Calculated properties

We ran SevenNet-l3i5 (machine-learned potential) on a neutral B interstitial in Hf2CrN3 (space group Immm) (30-atom cell, from the pure elements) and found that its formation energy E_f is 2.08 eV.
We ran DFT (LDA) on neutral antisite Sn on the Pt sublattice (11-fold site) in Pt₅AlSn (space group P4/mmm, tetragonal) (28-atom cell, from the pure elements) (remark: doubtful: it includes the strain energy of another functional's geometry) and found that its formation energy E_f is -0.44 eV.
When a neutral Al vacancy (site 3 of 3) in La2Au3GaAl4 (space group P-4m2) (30-atom cell, from the pure elements) is calculated with PET-OMat-S (machine-learned potential), the formation energy E_f is 1.43 eV.
We ran DFT (PBEsol) on a neutral vacant Ta site in NaSrTa₂O₆ (space group Cmmm, orthorhombic) (30-atom cell, from the pure elements) and found that its formation energy E_f is 9.06 eV.
We ran DFT (r2SCAN) on a neutral Sr vacancy in RaSrBr4 (space group R-3m) (24-atom cell, from the pure elements) and found that its formation energy E_f is 9.50 eV.
When a neutral Ag vacancy in La3RhAg2In3 (space group P31m) (27-atom cell, from the pure elements) is calculated with SOGGA (remark: doubtful: it includes the strain energy of another functional's geometry), the formation energy E_f is 1.06 eV.
We ran rSCAN on a neutral In-on-Sb antisite in InAl3As3Sb (space group Amm2) (32-atom cell, from the pure elements) (remark: doubtful: it includes the strain energy of another functional's geometry) and found that its formation energy E_f is 2.43 eV.
When a neutral Cu vacancy (next to 6 Cu and 8 Zr) in Zr4RhCu3 (space group R-3m) (32-atom cell, from the pure elements) is calculated with DFT (PBEsol), the formation energy E_f is 1.21 eV.
When a neutral C interstitial in Mo2N3 (space group Cm) (30-atom cell, N-rich) is calculated with OFR2 (remark: doubtful: it includes the strain energy of another functional's geometry), the formation energy E_f is 3.27 eV.
When a neutral vacant B site (site 3 of 7) in B₇P₄AsSb₂ (space group Cm, monoclinic) (42-atom cell, from the pure elements) is calculated with SevenNet-l3i5 (machine-learned potential), the formation energy E_f is 1.27 eV.
When a neutral Sb-on-Ga antisite (site 4 of 7) in Ga7P6Sb (space group R3m) (42-atom cell, from the pure elements) is calculated with TM (remark: doubtful: it includes the strain energy of another functional's geometry), the formation energy E_f is 2.75 eV.
When neutral antisite As on the In sublattice (site 2 of 3) in In₆N₅As (space group P31m, trigonal) (36-atom cell, from the pure elements) is calculated with r²SCAN+SOC, the formation energy E_f is 2.34 eV.